| formula | symmetry | case | theory | remark | isotropic hyperfine coupling constant a_iso for ⁶³Cu [MHz] |
|---|---|---|---|---|---|
| B4 ZnO | - | Cu_{Zn}–N_{O} pair, charge -1, spin 1/2, about C3v symmetry, nucleus: Cu with 1 N at 1.87 Å and 3 O at 2.04 Å, part of the defect and with the most spin | DD-PBE0 on HSE06 geometries | transition-metal guests' couplings missed their lab check; much of the isotropic part may be the PAW potential's error; the orbital term is left out, and may be large | 14.6 |
| monoclinic HfO2 | P2_1/c | La_{Hf}–Cu_{i} pair, charge +1, spin 1/2, about C1 symmetry, nucleus: Cu with 4 O at 1.91 to 1.92 Å and 2 Hf at 2.56 Å, part of the defect and with the most spin | PBEsol on HSE06 geometries | transition-metal guests' couplings missed their lab check; much of the isotropic part may be the PAW potential's error; the orbital term is left out, and may be large | -239 |
| α-quartz SiO2 | - | Hf_{Si}–Cu_{i} pair, charge +2, spin 1/2, about C1 symmetry, nucleus: Cu with 4 O at 1.89 to 2.24 Å, part of the defect and with the most spin | DFT-HSE06 | transition-metal guests' couplings missed their lab check; much of the isotropic part may be the PAW potential's error; the orbital term is left out, and may be large | -1.76 |